Computed values

Q: What does PBEsol give for tetragonal Ag2InN2I (#119) (+1.5% biaxial strain in the (001) plane)?
A: The strain perpendicular to the (001) plane is -1.445 %.

Q: What does PBE give for Cu2OSe (P-4m2) (-1.6% biaxial strain in the (001) plane)?
A: The strain perpendicular to the (001) plane is 1.371 %.

Task: estimate the PBE result for tetragonal Mg5Cd2O7 (#139) (-1.5% biaxial strain in the (001) plane).
Answer: strain perpendicular to the (001) plane 1.408 %

Task: estimate the PBEsol result for tetragonal HfZrNbN3 (#107) (-0.8% biaxial strain in the (001) plane).
Answer: strain perpendicular to the (001) plane 0.324 %

Q: What does r2SCAN give for tetragonal ZrCuSiAs (#129) (-1% biaxial strain in the (001) plane)?
A: The strain perpendicular to the (001) plane is 0.949 %.

Q: What does PBEsol give for orthorhombic ZnGeN2 (+1.5% biaxial strain in the (001) plane) (remark: doubtful)?
A: The strain perpendicular to the (001) plane is -0.721 %.

Task: estimate the PBEsol result for tetragonal CsO2 (-3.6% biaxial strain in the (001) plane).
Answer: strain perpendicular to the (001) plane 0.682 %

Task: estimate the PBEsol result for Ga2AlSb3 (I-4m2) (-1% biaxial strain in the (001) plane).
Answer: strain perpendicular to the (001) plane 0.932 %

Task: estimate the PBEsol result for tetragonal La2WO6 (#121) (-2% biaxial strain in the (001) plane).
Answer: strain perpendicular to the (001) plane 2.037 %

Q: What does PBEsol give for KLaRuO4 (I4mm) (+4.5% biaxial strain in the (001) plane)?
A: The strain perpendicular to the (001) plane is -2.566 %.

Task: estimate the PBEsol result for tetragonal CoNi3Al4 (#123) (-0.75% biaxial strain in the (001) plane).
Answer: strain perpendicular to the (001) plane 1.096 %

Task: estimate the PBE result for tetragonal ZrTiNbN3 (#107) (-0.5% biaxial strain in the (001) plane).
Answer: strain perpendicular to the (001) plane 0.238 %

Q: What does PBEsol give for tetragonal MgZnTe2 (#115) (+2% biaxial strain in the (001) plane)?
A: The strain perpendicular to the (001) plane is -2.440 %.

Q: What does PBEsol give for Zr3Ga2 (P4/mbm) (-0.75% biaxial strain in the (001) plane)?
A: The strain perpendicular to the (001) plane is 0.804 %.

Q: What does PBE give for Mg6CdZnO8 (P4/mmm) (+0.75% biaxial strain in the (001) plane)?
A: The strain perpendicular to the (001) plane is -0.606 %.

Task: estimate the PBE result for tetragonal GaAl3P2Sb2 (#115) (+2% biaxial strain in the (001) plane).
Answer: strain perpendicular to the (001) plane -2.033 %

Q: What does PBE give for Ni4AgAuSn2 (P4/mmm) (+0.75% biaxial strain in the (001) plane)?
A: The strain perpendicular to the (001) plane is -1.349 %.

Task: estimate the PBE result for tetragonal MnFePt3Ni3 (#115) (-3% biaxial strain in the (001) plane).
Answer: strain perpendicular to the (001) plane 3.271 %

Task: estimate the PBEsol result for tetragonal La3Ti2N3O4 (#119) (-3% biaxial strain in the (001) plane).
Answer: strain perpendicular to the (001) plane 3.073 %

Task: estimate the r2SCAN result for epsilon-TiH2 (#139) (-0.8% biaxial strain in the (001) plane).
Answer: strain perpendicular to the (001) plane 1.127 %

Q: What does PBE give for anatase TiO2 (#141) (-1.2% biaxial strain in the (001) plane)?
A: The strain perpendicular to the (001) plane is 1.867 %.

Task: estimate the LDA result for tetragonal Sr2TiSnO6 (#99) (+2.25% biaxial strain in the (001) plane).
Answer: strain perpendicular to the (001) plane -1.520 %

Q: What does PBE give for NiAu2O4 (I41/a) (+0.5% biaxial strain in the (001) plane)?
A: The strain perpendicular to the (001) plane is -0.482 %.

Q: What does PBEsol give for NiCu2Zn (P4/mmm) (-1.6% biaxial strain in the (001) plane)?
A: The strain perpendicular to the (001) plane is 1.837 %.

Task: estimate the LDA result for tetragonal HfZrO4 (#115) (-0.75% biaxial strain in the (001) plane).
Answer: strain perpendicular to the (001) plane 0.323 %

Task: estimate the PBEsol result for Ba2TiSnO6 (P4/mmm) (-0.5% biaxial strain in the (001) plane).
Answer: strain perpendicular to the (001) plane 0.335 %

Task: estimate the PBE result for NiCuAl2 (P4/mmm) (+2% biaxial strain in the (001) plane).
Answer: strain perpendicular to the (001) plane -2.625 %

Task: estimate the PBEsol result for tetragonal AgInSe2 (#129) (-1.5% biaxial strain in the (001) plane).
Answer: strain perpendicular to the (001) plane 3.082 %

Task: estimate the PBEsol result for stannite Cu2HgSiTe4 (I-42m) (-2.4% biaxial strain in the (001) plane).
Answer: strain perpendicular to the (001) plane 3.051 %

Task: estimate the PBE result for tetragonal CsRbCu2Hf2N4 (#121) (+1% biaxial strain in the (001) plane).
Answer: strain perpendicular to the (001) plane -0.422 %

Task: estimate the PBE result for orthorhombic Ni3Cu3Sn2 (#25) (+1% biaxial strain in the (001) plane) (remark: doubtful).
Answer: strain perpendicular to the (001) plane -1.169 %

Task: estimate the PBEsol result for tetragonal SnGeO4 (#109) (+1.5% biaxial strain in the (001) plane).
Answer: strain perpendicular to the (001) plane -0.892 %